HfO2 in the polar orthorhombic Pca2_1 structure with Ce replacing 12.5% of the cations, the dopants filling adjacent (001) cation planes of the polar phase in turn, stress-free, Hf28Ce4O64 cell, uniform polarization reversal with the polar and spacer layers swapping roles by r²SCAN (remark: not checked against measurements) → energy of the reversed state relative to the start, with the dopants left in place 0.0 meV per formula unit, spontaneous polarization (half the charge switched along c) 46.5 μC/cm²
isolated neutral B–Cl diatomic system, lowest electronic state found, relative to the separate atoms by scalar-relativistic MP2 (remark: not checked against measurements) → interaction energy (0.3 Å apart) 923.4 eV, interaction energy (0.35 Å apart) 642.1 eV, interaction energy (0.4 Å apart) 458.4 eV, interaction energy (0.45 Å apart) 336.3 eV, interaction energy (0.5 Å apart) 253.6 eV, interaction energy (0.6 Å apart) 155.9 eV
Ge(100)-(2×1), with one H on each dimer atom, reaction Ge-H* + PH3 → Ge-PH2* + H2, 1.28 nm² cell by r²SCAN+rVV10 → length of the new P-Ge bond in the product 2.34 Å
gas-phase dissociative ionization e⁻ + GeMe2(vinyl) → GeMe2 + C2H3⁺ + 2 e⁻ by CCSD(T)//ωB97X-D3(BJ) (remark: not checked against measurements; a structure keeps a stray imaginary mode) → thermochemical threshold energy at 0 K 11.10 eV
sapphire (aluminum oxide), carbon–vacancy defect pair (C(O)–v(O)), charge +1, spin 1/2, about C1 symmetry by DD-PBE0 on HSE06 geometries → net spin on all the Al atoms 0.09 electrons, net spin on all the C atoms 0.75 electrons, net spin on all the O atoms 0.16 electrons
substrate-free (-201) film of beta-Ga2O3 (C2/m) made up of 6 cationic layers, indexed on a 12.2 × 3.0 × 5.8 Å cell, 2×1 cell, with 1 NH3 taken up on each face per 45 Å² cell by PBEsol on r²SCAN+rVV10 geometries (remark: not checked against measurements; sensitive to the arrangement of H) → magnitude of the difference between its faces' vacuum levels 0.04 eV
gaseous tris(dimethylamido)(methyl)tin (SnMe(NMe2)3), Sn atom (bonded to 3 N and C), isolated molecule by RPBE ΔSCF on r²SCAN+rVV10 geometries (remark: its calibration, in a metal, may not carry over) → core-level Sn 3d5/2 binding energy (from the vacuum level, calibrated to one measured line) 491.32 eV
ZnInGaO4 (R3m), Sb on Zn's site, ordered model, charge +1, no free-carrier scattering, 1e20 defects/cm³ by HSE06 (partly with r²SCAN force constants) + T-matrix and Boltzmann transport (remark: the same calculation in r2SCAN missed its lab check on dopants that give free carriers; the defect's scattering is probably a little low; the real, disordered material conducts heat much less well) → mean phonon-defect scattering rate (0.5 THz) 0.65 ns⁻¹, mean phonon-defect scattering rate (1 THz) 22 ns⁻¹, mean phonon-defect scattering rate (1.5 THz) 350 ns⁻¹, mean phonon-defect scattering rate (2 THz) 150 ns⁻¹, mean phonon-defect scattering rate (3 THz) 62 ns⁻¹, mean phonon-defect scattering rate (4 THz) 71 ns⁻¹
subsurface interstitial P under the Al-terminated γ-TiAl(110) surface, indices of the four-atom cell, 1.5 P atoms/nm², most stable site 2.15 to 5 Å deep by BEEF-vdW on rescaled rev-vdW-DF2 geometries (remark: the same calculation in rev-vdW-DF2 missed its lab check on pure metals; metastable, as a structure with a displaced host atom lies over 1 eV lower) → absorption energy (P taken from gaseous PH3 minus 3/2 H2, negative if exothermic) 1.12 eV, energy relative to P on the surface 2.53 eV
(-111)-oriented monoclinic ZrO2 after surface hydroxylation (4.5 × 10¹⁴ OH/cm² in bridging sites), C atom (in C9H24N3Zr; bonded to 3 H and N; one of 3 alike) of the adsorbed product of the step O-H* + Zr(NEtMe)4 → O-Zr(NEtMe)3* + HNEtMe, coverage 0.75 per nm² by r²SCAN ΔSCF on r²SCAN+rVV10 geometries (remark: its lab check passed, but had no case like this; the product may have lower forms) → core-level C 1s binding energy (from the vacuum level of the adsorbate-free surface, calibrated to one measured line) 289.93 eV
a-HfO2 (6.7 OH/nm²), MoO2Cl2 adsorbed, 1.19 nm² cell by transition-state theory on ωB97M-V//r²SCAN+rVV10 (remark: not checked against measurements; one patch of a glass that a learned potential made) → Arrhenius activation energy of molecular desorption (250 °C) 1.76 eV, log10 of the rate constant of molecular desorption in s⁻¹ (150 °C) -2.7, log10 of the rate constant of molecular desorption in s⁻¹ (250 °C) 1.4, log10 of the rate constant of molecular desorption in s⁻¹ (350 °C) 4.1, log10 of the rate constant of molecular desorption in s⁻¹ (450 °C) 6.0
3-atom ruthenium nucleus on clean TiN(111) (Ti-terminated), lowest flat-lying form by GGA-PBEsol (remark: includes a change of the slab's own moment; the slab's magnetism may be an artefact) → shortest Ru-Ru distance within the cluster 2.94 Å, shortest distance to a surface Ti atom 2.31 Å, net Bader charge on the cluster -2.89 e, net Hirshfeld spin moment on the cluster 0.0 μB, adhesion energy against the free cluster frozen in this shape (positive if bound) 18.55 eV